copper aluminum gallium telluride Cu2AlGaTe4 (I-4) by PBEsol+U -> directionally averaged hole effective mass (harmonic mean) 0.202 m_e, G_Hill 25.67 GPa, E_VRH 66.71 GPa, frequency of the highest optical mode at Γ in the computed cell 304.2 cm^-1, mixing enthalpy with respect to I-42d CuAlTe2 and I-42d CuGaTe2 0.894 meV atom⁻¹, Poisson's ratio (Hill) 0.299